Computed values

Task: estimate the PET-MAD-S 1.6 (machine-learned potential) result for Hf₄Zr₃C₃N₄ (No. 107).
Answer: GH 153.9 GPa, VRH-averaged elastic modulus E 372.7 GPa, elastic modulus C11 407.9 GPa, elastic modulus C12 169.1 GPa, elastic modulus C13 71.18 GPa and elastic modulus C33 492.2 GPa

Q: What does SevenNet-l3i5 (machine-learned potential) give for KBiF₄ (No. 65)?
A: The GH is 10.72 GPa and the VRH-averaged elastic modulus E is 28.38 GPa.

Q: What does MACE-MPA-0+D3(BJ) (machine-learned potential) give for Mg2TiGeO6 (R3)?
A: The GH is 88.22 GPa, the VRH-averaged elastic modulus E is 224.8 GPa, the elastic modulus C11 is 322.2 GPa, the elastic modulus C12 is 132.4 GPa, the elastic modulus C13 is 81.79 GPa and the elastic modulus C33 is 270.3 GPa.

Task: estimate the MACE-MPA-0 (machine-learned potential) result for MoAg (No. 187).
Answer: GH 25.04 GPa, VRH-averaged elastic modulus E 71.20 GPa, elastic modulus C11 198.4 GPa, elastic modulus C12 185.0 GPa, elastic modulus C13 86.28 GPa and elastic modulus C33 260.6 GPa

Task: estimate the PET-OMat-S (machine-learned potential) result for Cd₂BeS₂Se (No. 156).
Answer: GH 15.84 GPa, VRH-averaged elastic modulus E 43.35 GPa, elastic modulus C11 65.45 GPa, elastic modulus C12 46.47 GPa, elastic modulus C13 39.66 GPa and elastic modulus C33 124.2 GPa

Task: estimate the SevenNet-l3i5 (machine-learned potential) result for Sc₂MnFeSi₂ (No. 115).
Answer: GH 22.24 GPa, VRH-averaged elastic modulus E 62.69 GPa, elastic modulus C11 117.4 GPa, elastic modulus C12 106.4 GPa, elastic modulus C13 114.8 GPa and elastic modulus C33 160.6 GPa

Q: What does PET-OMat-S (machine-learned potential) give for Li5Cl4Br (I4/mmm)?
A: The GH is 19.02 GPa, the VRH-averaged elastic modulus E is 46.83 GPa, the elastic modulus C11 is 57.76 GPa, the elastic modulus C12 is 9.35 GPa, the elastic modulus C13 is 20.00 GPa and the elastic modulus C33 is 47.18 GPa.

Q: What does MACE-MPA-0 (machine-learned potential) give for GaAl₅N₃As₃ (No. 156)?
A: The GH is 36.31 GPa, the VRH-averaged elastic modulus E is 97.74 GPa, the elastic modulus C11 is 136.2 GPa, the elastic modulus C12 is 78.30 GPa, the elastic modulus C13 is 84.21 GPa and the elastic modulus C33 is 207.3 GPa.